Compound; Space group; System; expt.; Theory; Result
In3BP4; P-43m; -; -; GFN1-xTB (tight binding); lowest optical phonon at the zone centre (negative if imaginary) 50.18 cm⁻¹
magnesium zinc oxide MgZnO2; C2/m; uniaxial strain ∥ [010]: +3%, transverse dimensions constant; -; r2SCAN meta-GGA; "lowest optical phonon at the zone centre (negative if imaginary) 118.8 cm⁻¹; mean electronic relative permittivity 3.880; long-wavelength refractive index (mean over directions) 1.970"
zinc silicon nitride (ZnSiN2); R-3m; -; ZnSiN2 (Pna21): refractive index = 2.205 (film, at 676.4 nm, along c, TE max guided mode, assumed to be n_z); DFT (PBE); "lowest optical phonon at the zone centre (negative if imaginary) 82.52 cm⁻¹; mean electronic relative permittivity 6.892; long-wavelength refractive index (mean over directions) 2.625; birefringence (extraordinary less ordinary index) 0.188"
AgCrSeTe; R3m; -; -; DFT (PBEsol); lowest optical phonon at the zone centre (negative if imaginary) 48.46 cm⁻¹
tantalum tungsten carbide TaWC2; P4/mmm; (001)-plane biaxial strain: -1.5%; -; DFT (PBEsol); lowest optical phonon at the zone centre (negative if imaginary) 113.0 cm⁻¹
CdHgSTe; P3m1; (0001)-plane biaxial strain: -1.5%; -; DFT (PBE); lowest optical phonon at the zone centre (negative if imaginary) 21.82 cm⁻¹
intermetallic WNi; P4/mmm; (001)-plane biaxial strain: -0.8%; -; DFT-LDA; lowest optical phonon at the zone centre (negative if imaginary) 172.3 cm⁻¹
rocksalt scandium arsenide; Fm-3m; (001)-plane biaxial strain: +2%; -; r2SCAN meta-GGA; lowest optical phonon at the zone centre (negative if imaginary) 204.4 cm⁻¹
RbMg2AsS; I-4m2; keeping the RbCd2AsS lattice; -; PBE+D3(BJ)+U; lowest optical phonon at the zone centre (negative if imaginary) 40.69 cm⁻¹
lithium lead nitride LiPbN; P42/mmc; at a pressure of 4.5 GPa; -; DFT (PBE); lowest optical phonon at the zone centre (negative if imaginary) -76.10 cm⁻¹
perovskite-type rubidium niobate; Amm2; -; -; optB88-vdW; lowest optical phonon at the zone centre (negative if imaginary) 37.37 cm⁻¹
lithium silver fluoride Li2AgF3; P63/mcm; -; -; PET-MAD-S 1.6 (machine-learned potential); lowest optical phonon at the zone centre (negative if imaginary) 45.45 cm⁻¹
CoPt3GeSi3; Pm; -; -; PET-OMat-S (machine-learned potential); lowest optical phonon at the zone centre (negative if imaginary) 44.96 cm⁻¹
scandium tantalate (ScTaO4); Pnc2; uniaxial strain ∥ [001]: +1.6%; -; DFT (PBEsol); lowest optical phonon at the zone centre (negative if imaginary) 132.7 cm⁻¹
tungsten tantalum silicide WTaSi2; Pmc21; -; -; MACE-MPA-0 (machine-learned potential); lowest optical phonon at the zone centre (negative if imaginary) 48.69 cm⁻¹
CdHgTe2; P-4m2; +2% biaxial strain in the (100) plane; -; DFT (PBEsol); lowest optical phonon at the zone centre (negative if imaginary) 24.52 cm⁻¹